Simulation summary

LDA run on ScRuGa3 (space group Pm-3m), Cd substituting for Ga (14-fold site), 1 in 18 (remark: doubtful: it includes the strain energy of another functional's geometry) finished: substitutional energy = 0.23 eV
HSE06 run on Cs2CdS2 (space group Ibam, #72), Cu incorporated on the Cd sublattice (CuCd), on 1 of 6 sublattice sites finished: substitutional energy = 1.59 eV
GGA-PBEsol run on YCuSi (space group P63/mmc), La substituting for Y, 1 in 8 finished: substitutional energy = 0.46 eV
GGA-PBEsol run on CdSn4Te5 (space group I4, #79), (110) facet, d_slab = 20.9 Å finished: electron affinity = 4.26 eV
AM05 run on LiAgAl2Se4 (space group I-42m, #121), neutral antisite Ag on the Al sublattice (AgAl), pure-element reservoirs, 40-atom supercell (remark: doubtful: it includes the strain energy of another functional's geometry) finished: ΔEf = 3.13 eV
GGA-PBEsol run on Nb4WMo5 (space group P4/mmm, #123) finished: B0 = 245 GPa
GGA-PBEsol run on TiVC (space group I-4m2), (100) surface, 6.2 Å film finished: computed energy gap = 0.00 eV
r²SCAN run on HfWSi, (100) film, thickness of about 10 Å, with substitution of the outermost Hf by Ti finished: density of states N(E) averaged over approximately EF ± 0.2 eV = 0.649 states/eV per atom